Compound & System & Method & Remark & Result \\
\hline
bare (100) face of TiN & reaction [C2H3O2]* + WCl5 → Cl* + [C2H3O2]WCl4* at a full inhibitor layer of acetic acid (bound by AcOH → C2H3O2* + ½ H2; 5.6 per nm²), 1.78 nm² cell & rev-vdW-DF2//r²SCAN+rVV10 & not checked against measurements; an unconfirmed saddle & apparent activation energy relative to the separated reactants -0.14 eV \\
Sb substituted for Si at the Σ3 (112)[1$\bar{1}$0] STGB in cubic fluorite-type CoSi$_{2}$ & one solute atom per 1.04 nm² & RPBE & not checked against measurements & energy change on moving the solute from a substitutional site in bulk CoSi$_{2}$ to the most stable segregation site -0.64 eV \\
HfO$_{2}$ (polar orthorhombic Pca2₁) doped with Sm on 12.5% of the cation sublattice and charge-balanced by vacancies on 3.12% of O sites & stress-free, one quasi-random Hf28Sm4O62 cell, single domain, axis 1 the long one and 3 along the polarization as counted from fluorite & LDA & not checked against measurements & elastic stiffness C$_{11}$ 349 GPa; elastic stiffness C$_{22}$ 384 GPa; elastic stiffness C$_{33}$ 384 GPa; elastic stiffness C$_{23}$ 140 GPa; elastic stiffness C$_{13}$ 130 GPa; elastic stiffness C$_{12}$ 158 GPa \\
slab model of the tetragonal ZrO$_{2}$ (110) surface (P42/nmc, free-standing, 8 cation layers) & indexed on a 3.6 × 3.6 × 5.2 Å cell, in-plane lattice relaxed, with areas as cut, bare & PBEsol on r²SCAN+rVV10 geometries & not checked against measurements & surface energy (mean of both faces) 1.60 J m-2; energy measured from that of the bulk P21/c monoclinic structure 409.7 meV per cation; polymorph energy of the bulk from which the slab was cut, measured from the monoclinic (P21/c) bulk 78.7 meV per cation; absolute electrostatic potential energy difference between the vacuum regions on either side of the slab 0.01 eV \\
SiO$_{2}$ (amorphous, surface OH: 4.1 nm⁻²) & band of the C-C stretch of CH bonded to two C (mixed with the skeletal bend at CH bonded to two C; bend of CH bonded to two C; the 4th highest in wavenumber of 4 such; one mode per cell) at the reacting site after the step O-H* + SiPh(OMe)3 → O-SiPh(OMe)2* + MeOH, 1.5 nm² cell & GGA-PBEsol & such values missed their lab check in r2SCAN+rVV10; one small patch, and a learned potential made the glass; the product may have lower forms & harmonic wavenumber 1028 cm⁻¹ \\
InGaZnO$_{4}$ quenched into the amorphous state at 3 K ps⁻¹ & In atom (bonded to 6 O; 3.70 Å from the defect) at an O vacancy holding one H (charge +1; as H on metal; the missing O was bonded to 2 Ga and 1 Zn; nearest metals Ga at 1.8 Å, Ga at 2.0 Å, Zn at 2.7 Å, Zn at 2.9 Å and Zn at 3.2 Å) & r²SCAN & not checked against measurements; a learned potential made the glass; without the cell's charged background, about 0.2 eV higher per unit of positive charge; with the core hole its sign may differ & In 1s XPS binding energy shift (initial-state approximation) referenced to the mean of all In sites in the defect-free film 0.17 eV; In 1s binding energy shift in the initial-state approximation, relative to the same atom without the defect 0.19 eV \\
bare Mo(110) slab & bis(ethylbenzene)molybdenum adsorbed on a full inhibitor layer of ethanol (bound by EtOH → C2H5O* + ½ H2; 5.9 per nm²), 1.54 nm² cell, gas at 10 Pa & transition-state theory on optB88-vdW//r²SCAN+rVV10 & not checked against measurements; with estimated vibrations & log10 of the equilibrium fractional coverage of the molecular (non-dissociated) precursor state at 250 °C, ignoring its reactions -9.2 \\
4H-CSi & H interstitial defect complexed with a native C interstitial, 4H polytype, charge 0, Cs symmetry, local vibrational mode: the 2nd highest of 7, a bend or wag of H across its bond to C & PBEsol at r²SCAN's lattice & - & harmonic wavenumber 1424 cm⁻¹ \\
amorphous 10:1:1 indium-gallium-zinc oxide & O atom (of a hydroxyl; neighbours In at 2.12 Å (which has 6 O), In at 2.27 Å (5 O), In at 2.31 Å (6 O); H at 1.002 Å; 1.0 Å from the defect) at interstitial H (charge +1; as a hydroxyl; nearest metals In at 2.7 Å, In at 2.7 Å, In at 2.8 Å, In at 2.8 Å and In at 2.9 Å) & r²SCAN with a full core hole & such values missed their lab check; a learned potential made the glass & shift in the O K-edge absorption threshold with respect to the same atom without the defect 2.12 eV; E$_{centroid}$(with defect) − E$_{centroid}$(without defect) for the same atom's O K-edge absorption 1.22 eV \\
reaction N2* → 2 N* on Si-terminated C49-TiSi2(021) (axes a < c < b) & - & harmonic transition-state theory on rev-vdW-DF2 & this method missed its lab check on barriers & log₁₀ of the forward rate constant k$_{f}$ (s⁻¹) at 200 °C 12.1; log₁₀ of the forward rate constant k$_{f}$ (s⁻¹) at 300 °C 12.3; log₁₀ of the forward rate constant k$_{f}$ (s⁻¹) at 400 °C 12.4; log10(k$_{rev}$/s⁻¹) at 300 °C, per site at unit coverages -8.6; log10 of the reaction probability per incident gas molecule at 300 °C -1.4 \\
gaseous SiH2I2⁺ & doublet, rearranged, cation of: diiodosilane & ωB97X-D3(BJ) & - & Si-H distance (min.) 1.466 Å; Si-I distance (min.) 2.438 Å \\
gas-phase reaction SiH3CH3 → CH3 + SiH3 & - & RPBE//PBE0-D3(BJ) & not checked against measurements & ΔH_298K of reaction 332.5 kJ mol⁻¹ \\